Calculated properties

At the r2SCAN meta-GGA level, the PbO (112) surface (space group Imma) (remark: perhaps lowered by a distortion) shows a surface energy γ of 0.19 J/m2.
According to r2SCAN meta-GGA, the NaSc₂S₃ (101̄0) surface (space group P6₃/mmc) has a surface energy γ of 0.63 J/m2.
According to r2SCAN meta-GGA, the MgAl₂SnN₄ (102) surface (space group I4̄) has a surface energy γ of 2.16 J/m2.
At the r2SCAN meta-GGA level, the Mn₄Fe₃Ga₂ (010) surface (space group P1̄) shows a surface energy γ of 1.62 J/m2.
According to r2SCAN meta-GGA, the (110) surface of Ba2O(O2) (space group Pbcn) has a surface energy γ of 0.49 J/m2.
According to r2SCAN meta-GGA, the Ta₁₉Pt₃Zn₈ (021) surface (space group Cm) has a surface energy γ of 2.42 J/m2.
According to r2SCAN meta-GGA, the Ca₅Pt₃ (0001) surface (space group P6₃/mcm) has a surface energy γ of 0.65 J/m2.
At the r2SCAN+rVV10 level, the (01-12) surface of CaH3IO6 (space group R3) shows a surface energy γ of 0.61 J/m2.